{"formula": "ScZnInO4", "sg": "R3m", "case": "neutral antisite In on the Sc sublattice, +3% biaxial strain in the (0001) plane, 28-atom supercell", "xc": "r²SCAN0", "calculated widest gap near the Fermi level [eV]": 4.172, "calculated gap between filled and empty levels [eV]": 4.172}
{"formula": "HfTi7Si8", "sg": "Pm", "case": "neutral H interstitial, 32-atom cell, from the pure elements", "xc": "PW91", "remark": "doubtful: it includes the strain energy of another functional's geometry", "formation energy [eV]": 0.1}
{"formula": "WGeSi", "case": "(110) film, about 9 Å thick, with Sn for the outermost Ge", "xc": "GGA-PBE", "density of states within about 0.2 eV of the Fermi level [states/eV per atom]": 0.712}
{"formula": "K2BiSbF12", "sg": "Cmmm", "xc": "SCAN", "remark": "doubtful: it includes the strain energy of another functional's geometry", "formation energy [eV/atom]": -2.5}
{"formula": "ordered Sn0.5Ge0.5Se0.5Te0.5", "sg": "Amm2", "xc": "GGA-PBE", "remark": "doubtful: it includes the strain energy of another functional's geometry", "formation energy [eV/atom]": -0.2}
{"formula": "Ru", "sg": "Cmcm", "xc": "LDA", "density of states within about 0.4 eV of the Fermi level [states/eV per atom]": 0.800}
{"formula": "ScAl5N6", "sg": "Cm", "case": "neutral N vacancy (site 2 of 6), 36-atom supercell", "xc": "GGA-PBEsol", "net spin moment of the cell [μB]": 0.998, "largest spin moment on one atom [μB]": 0.179}
{"formula": "InGa3As2Sb2", "sg": "P3m1", "xc": "PET-MAD-S 1.6 (machine-learned potential)", "shear modulus (Hill average) [GPa]": 28.97, "Young's modulus (Hill average) [GPa]": 73.37, "elastic constant C11 [GPa]": 90.19, "elastic constant C12 [GPa]": 33.65, "elastic constant C13 [GPa]": 26.63, "elastic constant C33 [GPa]": 118.3}
{"formula": "galena (PbS)", "case": "(001) facet, 8.8 Å thick film", "xc": "HSE06@PBE", "calculated smallest direct gap [eV]": 1.378, "measured": "bulk PbS (rocksalt, Fm-3m): smallest direct gap 0.41 eV (300 K)"}
{"formula": "ordered Sn0.2Si0.3Ge0.5", "sg": "C2", "xc": "GGA-PBEsol", "mean distance from Sn to its 4 nearest neighbours [Å]": 2.627}
{"formula": "CaCdSn2O6", "sg": "R3", "xc": "GGA-PBE", "hole mass (harmonic mean over directions) [m_e]": 2.423, "shear modulus (Hill average) [GPa]": 49.42, "Young's modulus (Hill average) [GPa]": 130.8, "highest zone-centre vibration of the computed cell [cm⁻¹]": 578.9, "energy of mixing from CaSnO3 and CdSnO3 in the R-3 structure [meV/atom]": -6.200, "Poisson's ratio (Hill average)": 0.323}
{"formula": "HfC", "case": "slab cut parallel to the (110) plane, thickness of about 14 Å, with substitution of the outermost Hf by Ta", "xc": "LDA", "density of states within about 0.2 eV of the Fermi level [states/eV per atom]": 0.320}